DFT results

ordered GaSb₀.₅As₀.₅ (No. 99)
functional: LDA
calculated band-gap energy: 0.0 eV
measured: GaSb0.5As0.5 (alloy, F-43m): band gap 0.81 eV

Pb2SSe (P4/mmm), (110) surface, 12.0 Å film
functional: PBE
ionization potential: 4.3 eV

indium mononitride (InN), (101̄0) surface plane, film 12.4 angstroms in thickness
functional: PBE
ionization potential: 5.1 eV

Co₂GaAl₂ (No. 156)
functional: PBEsol
cell length a: 3.981 Å
lattice parameter c: 4.821 Å
mass density: 6.061 g/cm3
average nearest-neighbour interatomic distance: 2.398 Å
minimum distance between any two atoms: 2.393 Å

ordered Hf₀.₂₅Zr₀.₇₅N (No. 65), P_N (next to 2 Hf and 4 Zr), doped with 25% phosphorus
functional: r2SCAN
average DOS within approximately ±0.4 eV of the Fermi level: 0.307 states/eV per atom

In2AlNSb2 (P3m1), (11-20) surface, 8.3 Å film
functional: optB88-vdW
remark: doubtful: it includes the strain energy of another functional's geometry
E_surf: 0.3 J m-2

ordered Hf₀.₅Zr₀.₅O₂(0 1 0) (No. 59), film 3.6 angstroms in thickness
functional: PBE
electron affinity (EA): 2.5 eV

Sb₃GaSe₄Te₂, Sb_Te⁰ (site 2 of 2) in a sheet, 20-atom cell, μi = μi(pure element)
functional: r2SCAN
energy of formation: 1.2 eV

Sb₂SSeTe (No. 160)
functional: PBE+D3(BJ)
ΔEf: -0.2 eV atom⁻¹

ZrTa₄C₅ (No. 87), V_C⁰ (next to 4 Ta and 2 Zr), 30-atom cell, μi = μi(pure element)
functional: MACE-MPA-0 (machine-learned potential)
energy of formation: 0.6 eV

TaGeSi (P3212), (0001) surface, 11.1 Å film
functional: PBE
work function Φ: 4.2 eV

ZnGePAs(112̄0) (No. 160), film 3.9 angstroms in thickness
functional: LDA
calculated minimum direct band gap: 1.247 eV